Computed values

crystal	space group	case	functional	remark	result
sinoite (disilicon dinitride oxide)	-	defect pair of an Al-for-Si substitution and a P-for-Si substitution, charge +1, spin 1/2, about C1 symmetry, nucleus: Si with 1 O at 1.61 Å and 3 N at 1.70 to 1.77 Å, 1.77 Å from the atom with the most spin	r²SCAN on HSE06 geometries	the isotropic part lacks core polarization	isotropic ²⁹Si hyperfine coupling a 24.4 MHz; axial ²⁹Si hyperfine coupling b (A∥ = a + 2b) -0.31 MHz
Si-terminated PtSi(011) surface covered by a layer of F atoms	-	cell axes b < a < c, 5.1 F per square nanometre	rev-vdW-DF2	this method missed its lab check on pure metals	mean adsorption energy per F atom (F taken from gaseous HF minus ½ H2, negative if exothermic) -1.81 eV
O interstitial near the Si(001) interface with Al2O3	-	0.6 Å into the Si from interface 2, the lower (001) face of Si against Al2O3, bonded to 2 Si at charge 0, bonded to 2 Al at charge -2	HISS	one site in one model; shallow levels aren't counted	stable charge across the gap of Si 0.00 e
reaction SiHCl3* → SiHCl2* + Cl* on Si-terminated NbSi2(10-12) precovered with 3.9 N(CH3)2 per nm²	-	lateral cell area: 1.53 nm²	harmonic transition-state theory on r²SCAN+rVV10//rev-vdW-DF2	the same calculation in rev-vdW-DF2 missed its lab check on clean surfaces' barriers; the barrier may be too low, as DFT didn't follow the whole path	log10 of the forward rate constant in s⁻¹ (200 °C) -3.0; log10 of the forward rate constant in s⁻¹ (300 °C) -0.2; log10 of the forward rate constant in s⁻¹ (400 °C) 1.7; log10 of the reaction probability per collision from the gas (300 °C, if the layer doesn't block it) -12.8
Zn at the Σ13 (431)[-111] STGB in fcc Cu	-	lowest-energy site, one solute atom per 0.98 nm²	r²SCAN	-	shortest Zn-Cu distance from the solute 2.52 Å; Bader charge of the Zn solute 0.31 e; Voronoi volume of the Zn solute 14.0 Å³
rutile (titanium dioxide)	-	Rh-for-Ti substitution, magnetic moment 2 μB in charge state +1 and 1 μB in charge state 0, metastable configuration in charge states +1 and 0	HISS	depends on the cell's size; such values missed their lab check	relaxation energy (charge +1, from the geometry of charge 0) 0.78 eV; Huang Rhys factor (charge +1, from the geometry of charge 0) 17; effective phonon energy (charge +1, along the +1/0 configuration coordinate) 36 meV; relaxation energy (charge 0, from the geometry of charge +1) 0.87 eV; Huang Rhys factor (charge 0, from the geometry of charge +1) 20; effective phonon energy (charge 0, along the +1/0 configuration coordinate) 35 meV
free-standing Janus MoSSe ML (2H) containing F at one S site	-	-	r²SCAN+rVV10	not checked against measurements	formation energy when neutral (from F2 gas and α-S) -0.52 eV
GaN (gallium nitride)	-	defect pair of a Ge-for-Ga substitution and a native N interstitial, charge +1, spin 1/2, about C1 symmetry, nucleus: N with 1 N at 1.33 Å, 1 Ge at 1.80 Å and 1 Ga at 1.91 Å, part of the defect, 1.33 Å from the atom with the most spin	r²SCAN on HSE06 geometries	in a test radical the isotropic part was over 25% off the all-electron value	isotropic ¹⁴N hyperfine coupling a 16.9 MHz; axial ¹⁴N hyperfine coupling b (A∥ = a + 2b) 15.5 MHz
InP (indium phosphide)	-	defect pair of a P vacancy defect and interstitial H, charge +1, spin 1/2, about Cs symmetry, nucleus: P with 4 In at 2.55 to 2.60 Å, 2.6 Å from the atom with the most spin	PBEsol on HSE06 geometries	this charge is never the stable one; the isotropic part lacks core polarization; in a test radical the isotropic part was over 25% off the all-electron value	isotropic ³¹P hyperfine coupling a 90.3 MHz; axial ³¹P hyperfine coupling b (A∥ = a + 2b) 12.5 MHz
AuAl2 (purple plague)	Fm-3m	V_Al–Ar complex, Ar with 4 Au and 6 Al neighbors, including vacancy formation, chemical potentials from gaseous Ar and pure Al	r²SCAN	not checked against measurements	solution energy (without zero-point energy) 5.50 eV; solution energy (with zero-point energy) 5.53 eV
Cu3Pd	Pm-3m	cleavage along the (100) plane, L1₂ structure	r²SCAN	this method missed its lab check; leaves out plastic flow and lattice trapping	Griffith mode-I fracture toughness (lowest over the crack front's directions) 0.72 MPa m^0.5; Griffith mode-I fracture toughness (highest over the crack front's directions) 0.76 MPa m^0.5
β-Si3N4(0001) with 6.0 F and 6.0 NH per nm²	-	C atom (in C2H5; bonded to 3 H and C) of reacted AlEt3 (split into C4H10AlF (with F from the slab, on F) and C2H5 (on Si)), adsorbed at a surface density of 0.67 × 10¹⁴ per cm²	PBEsol ΔSCF on r²SCAN+rVV10 geometries	not checked against measurements; other products may be lower	core-level C 1s binding-energy shift (relative to C bonded to 3 H and C in gaseous AlEt3) -0.16 eV